DFT results

Within PBE+D3(BJ), a sheet of NbWS4 in Cm (1 layer) is found to have a formation energy of -0.94 eV atom⁻¹.

orthorhombic LaNdZr2O7 in Imma, #74 was studied in MACE-MPA-0 (machine-learned potential), where its formation energy equals -3.61 eV atom⁻¹.

Within SevenNet-l3i5 (machine-learned potential), GdFeO3-type lanthanum titanium trioxide is found to have a formation energy of -3.23 eV atom⁻¹.

orthorhombic NdLaTe6 in Amm2, #38 was studied in PET-OMat-S (machine-learned potential) (remark: doubtful: it includes the strain energy of another functional's geometry), where its formation energy equals -1.01 eV atom⁻¹.

Within PBEsol, trigonal NaLi5 in P-3m1, #164 is found to have a formation energy of 0.03 eV atom⁻¹.

monoclinic Ni3PtGe2Si2 in Pm, #6 was studied in PET-OMat-S (machine-learned potential), where its formation energy equals -0.42 eV atom⁻¹.

MgCo6Si5Ge in P-6m2 was studied in RPBE (remark: doubtful: it includes the strain energy of another functional's geometry), where its formation energy equals -0.35 eV atom⁻¹.

Within r²SCAN, monoclinic Mg3SeTe2 in C2/m, #12 is found to have a formation energy of -1.11 eV atom⁻¹.

tetragonal Ti2CN in P4/mmm, #123 was studied in PBEsol, where its formation energy equals -1.48 eV atom⁻¹.

In4Al3GaO12 in R3 was studied in PBE, where its formation energy equals -2.06 eV atom⁻¹.

orthorhombic SnGeSe2 in Pmc2_1, #26 was studied in r2SCAN+rVV10 (remark: doubtful: it includes the strain energy of another functional's geometry), where its formation energy equals -0.33 eV atom⁻¹.

Within PET-MAD-S 1.6 (machine-learned potential), orthorhombic In2GaSb3 in Imm2, #44 is found to have a formation energy of -0.23 eV atom⁻¹.